compound; method; E − E_initial [eV]
Si: silicon with 3 O and 1 H added, in charge state +1, structure bd7bb4; r²SCAN; -0.46